[LDA] ordered ScZr₀.₅Ti₀.₅Au₄ (space group I4/mmm): net magnetization = 0.00 μB/atom
[GGA-PBEsol] RuCoGa₂ (space group P4/mmm), on the lattice of RuPtGa2: net magnetization = 0.07 μB/atom
[WC] CdCo₂O₃ (space group P3m1) (remark: not the ground state): net magnetization = 1.00 μB/atom
[LDA] NaCrTiS₄ (space group Cm): net magnetization = 0.43 μB/atom
[GGA-PBEsol] Pd4Ni (space group Immm), on the lattice of Rh4Ni: net magnetization = 0.42 μB/atom
[SCAN+rVV10] Ti₃Ag₅ (space group Amm2): net magnetization = 0.43 μB/atom
[MN15-L] Mn₂PtNi₉ (space group P-3m1): net magnetization = 1.26 μB/atom
[r²SCAN] ScTiZn₄Al₂ (space group P4/mmm): net magnetization = 0.13 μB/atom